DFT results

Calculations on a neutral Si-on-Sn antisite in Zr5Sn3Si (space group P63/mcm) (36-atom cell) with r2SCAN+SOC yield a density of states within about 0.4 eV of the Fermi level of 0.550 states/eV per atom.
With GGA-PBEsol, we obtain for Au_Ru in MnRu2As (space group Fm-3m) (substitution level 1/16) a density of states within about 0.4 eV of the Fermi level of 0.677 states/eV per atom, a spin polarisation near the Fermi level of 51.19 %, a net spin moment of the cell of 30.16 μB and a largest spin moment on one atom of 3.424 μB.
Calculations on a neutral Cu-on-In antisite in La3Rh2CuIn3 (space group P31m) (27-atom cell) with N12 yield a density of states within about 0.4 eV of the Fermi level of 0.699 states/eV per atom.
With r²SCAN, we obtain for C substituting for B in Mn2Co21B6 (space group Fm-3m) (1 in 6) a density of states within about 0.4 eV of the Fermi level of 0.900 states/eV per atom, a spin polarisation near the Fermi level of -53.58 %, a net spin moment of the cell of 36.68 μB and a largest spin moment on one atom of 3.595 μB.
With r²SCAN, we obtain for RhNbSe2Te2 (space group Pm) a density of states within about 0.4 eV of the Fermi level of 0.218 states/eV per atom.
Calculations on neutral V_Zn in Zr3Pd2Zn (space group P4mm) (24 atoms/cell) with r2SCAN-L yield a density of states within about 0.4 eV of the Fermi level of 0.852 states/eV per atom.
Calculations on Mo_V (site 3 of 3) in HfV3Al2C2 (space group P3m1) (substitution level 1/12) with GGA-PBEsol yield a density of states within about 0.4 eV of the Fermi level of 0.505 states/eV per atom.
With SOGGA, we obtain for W6Co3NiAl6 (space group P-6) a density of states within about 0.4 eV of the Fermi level of 0.750 states/eV per atom.
Calculations on Si substituting for Sb (next to 4 Sb and 6 Zr) in Zr3Sb4 (space group I4/mmm) (5% Si) with vdW-DF2 yield a density of states within about 0.4 eV of the Fermi level of 0.623 states/eV per atom.
Calculations on N_O in cubic rhenium trioxide (with 2.08% nitrogen) with HSE yield a density of states within about 0.4 eV of the Fermi level of 0.169 states/eV per atom.
Calculations on Hf substituting for Pd in B2 PdAl (space group Pm-3m) (6.25% Hf) with GGA-PBEsol yield a density of states within about 0.4 eV of the Fermi level of 0.426 states/eV per atom.
Calculations on neutral Mo_Hf in HfZrMoIr (space group F-43m) (32 atoms/cell) with HSE yield a density of states within about 0.4 eV of the Fermi level of 0.510 states/eV per atom.
Calculations on a neutral Pd-on-Y antisite in Y3PdAl5 (space group P31m) (27-atom cell) with GGA-PBEsol yield a density of states within about 0.4 eV of the Fermi level of 0.465 states/eV per atom.
Calculations on Ga_Zn in Ti2RuZn (space group P4/mmm) (substitution level 1/8) with HSE yield a density of states within about 0.4 eV of the Fermi level of 0.311 states/eV per atom.
Calculations on W_Mo (site 2 of 4) in TaMo15 (space group Pm-3m) (substitution level 1/30) with GGA-PBEsol yield a density of states within about 0.4 eV of the Fermi level of 0.600 states/eV per atom.
With DFT-LDA, we obtain for neutral Ag_i in Ag2CuSnSe4 (space group I-4) (32 atoms/cell) a density of states within about 0.4 eV of the Fermi level of 0.471 states/eV per atom.
Calculations on PuAl3 (space group R-3m) with vdW-DF-cx (remark: not the ground state) yield a density of states within about 0.4 eV of the Fermi level of 1.664 states/eV per atom, a spin polarisation near the Fermi level of 72.56 % and a largest spin moment on one atom of 5.000 μB.
With HSE, we obtain for Zn3PbS4 (space group Pm-3m) a density of states within about 0.4 eV of the Fermi level of 0.118 states/eV per atom.
Calculations on W_Nb (site 2 of 2) in Ta2Nb3VN6 (space group P-6m2) (substitution level 1/12) with GGA-PBEsol yield a density of states within about 0.4 eV of the Fermi level of 0.258 states/eV per atom.
With GGA-PBEsol, we obtain for neutral V_Sb (site 1 of 4) in Al6NAsSb4 (space group C2) (36 atoms/cell) a density of states within about 0.4 eV of the Fermi level of 0.227 states/eV per atom.
With MS1, we obtain for Au_Pt (site 1 of 4) in Ca2Pt7ZnP3 (space group I-4m2) (substitution level 1/14) a density of states within about 0.4 eV of the Fermi level of 0.309 states/eV per atom.
Calculations on CrRh2Sn (space group P4/mmm) with WC yield a density of states within about 0.4 eV of the Fermi level of 0.711 states/eV per atom, a spin polarisation near the Fermi level of 55.82 % and a largest spin moment on one atom of 3.121 μB.
Calculations on Te substituting for Se in Y2Ga2Se (space group R-3m) (1 in 7) with GGA-PBEsol yield a density of states within about 0.4 eV of the Fermi level of 0.246 states/eV per atom.
With DFT-LDA, we obtain for Ge_Ga in VFeCoGa (space group F-43m) (with 25% germanium) a density of states within about 0.4 eV of the Fermi level of 0.996 states/eV per atom, a spin polarisation near the Fermi level of 35.41 %, a net spin moment of the cell of 4.971 μB and a largest spin moment on one atom of 0.657 μB.